substitutional H on the O site in the Mo(110)/m-HfO₂(010)/Mo(110) metal–insulator–metal stack, 9.7 Å from the electrode's outer plane at interface 1, in the monoclinic HfO2, at a site bonded to 3 Hf, 9.4×10¹³ per cm² | LAK (remark: one site in one model) | defect charge state q at the Fermi level of the electrode: 1 e | Bader electron transfer from the defect to the electrode: 0.25 | Bader partial charge of H: -0.66 e
oxygen vacancy in TiN(001)/m-HfO₂(010)/TiN(001) stack (+7.5 O/nm²), 9.6 Å from the electrode's outer plane at interface 1, in the monoclinic HfO2, at a site bonded to 4 Hf, 9.4×10¹³ per cm² | r2SCAN (remark: one site in one model; another charge is nearly as low) | defect charge state q at the Fermi level of the electrode: 1 e | Bader electron transfer from the defect to the electrode: 0.35 | d_min(Hf–Hf) across the vacancy: 3.54 Å
Ti on Al's site in a stack of amorphous Al₂O₃ between TiN(001) electrodes with 5.2 more O per nm², 9.4 Å from the electrode's outer plane at interface 1, in the amorphous Al2O3, at a site bonded to 4 O, 8.6×10¹³ per cm² | r2SCAN (remark: one site in one model) | defect charge state q at the Fermi level of the electrode: 1 e | Bader electron transfer from the defect to the electrode: 0.36 | Bader partial charge of Ti: 2.30 e | d(Ti–O), shortest bond of the Ti atom: 1.800 Å